{"formula": "rhombohedral Ba4N2HBr", "sg": "No. 166", "xc": "DFT-LDA", "remark": "doubtful", "hole mass (harmonic mean over directions) [m_e]": 1.401}
{"formula": "RbVN2", "sg": "I-42d", "xc": "GGA-PBEsol", "hole mass (harmonic mean over directions) [m_e]": 0.409}
{"formula": "hexagonal molybdenum(IV) telluride (MoTe2)", "sg": "No. 187", "case": "2D form, 2-layer slab", "xc": "r²SCAN+rVV10", "remark": "doubtful", "hole mass (harmonic mean over directions) [m_e]": 0.623}
{"formula": "monoclinic RuNa5O4", "sg": "No. 12", "xc": "r²SCAN", "hole mass (harmonic mean over directions) [m_e]": 2.508, "largest spin moment on one atom [μB]": 2.233}
{"formula": "tetragonal Na2KRbSe2", "sg": "No. 99", "xc": "optB88-vdW", "remark": "doubtful", "hole mass (harmonic mean over directions) [m_e]": 1.229}
{"formula": "Li2MgTiO4", "sg": "I-4m2", "xc": "GGA-PBEsol", "remark": "doubtful", "hole mass (harmonic mean over directions) [m_e]": 1.439}
{"formula": "Ge4Bi3SbS4Te6", "sg": "Cm", "xc": "rev-vdW-DF2", "hole mass (harmonic mean over directions) [m_e]": 0.383, "energy of mixing from Ge2Bi2S2Te3 and Ge2Sb2S2Te3 in the R3m structure [meV/atom]": -2.085}
{"formula": "tetragonal Tl2FrCl3", "sg": "No. 139", "xc": "mBEEF", "hole mass (harmonic mean over directions) [m_e]": 0.961}
{"formula": "Pb5CdS6", "sg": "C2/m", "xc": "EV93", "hole mass (harmonic mean over directions) [m_e]": 0.516}
{"formula": "triclinic HgCd3MgSeTe4", "sg": "No. 1", "xc": "r²SCAN", "hole mass (harmonic mean over directions) [m_e]": 0.257, "shear modulus (Hill average) [GPa]": 14.28, "Young's modulus (Hill average) [GPa]": 38.46, "energy of mixing from Cd4HgSeTe4 and Mg4HgSeTe4 in the I-4 structure [meV/atom]": 0.861, "Poisson's ratio (Hill average)": 0.347, "longitudinal speed of sound in a polycrystal [km/s]": 3.268}
{"formula": "YSnSbO6", "sg": "P-31m", "xc": "mBJ", "remark": "doubtful", "hole mass (harmonic mean over directions) [m_e]": 6.494}
{"formula": "monoclinic InAgSeTe", "sg": "No. 9", "xc": "r²SCAN", "hole mass (harmonic mean over directions) [m_e]": 0.147}